DFT results

Crystal	Symmetry	Method	Result
triclinic C11H16N2O6Zn	P1	r2SCAN+rVV10	bulk modulus 28 GPa
hexagonal LiCa2Zn2P3	P6_3/mmc	r²SCAN	hole mass (in the ab plane) 0.41 m_e; hole mass (along c) 0.65 m_e
monoclinic RbCuCl3	C2/c	r2SCAN+U	field gradient Vzz (Rb) 2.68 ×10²¹ V/m²; field gradient's asymmetry (Rb) 0.67; quadrupole coupling size (Rb) 8.65 MHz; highest NQR line (Rb) 4.63 MHz
orthorhombic Ca3In2O6	Pmc2_1	r2SCAN shifted to the HSE06 gap	refractive index at long wavelengths 1.91; electronic permittivity 3.66; refractive index at 589 nm 1.95; birefringence at long wavelengths 0.034; birefringence at 589 nm 0.034; Abbe number 33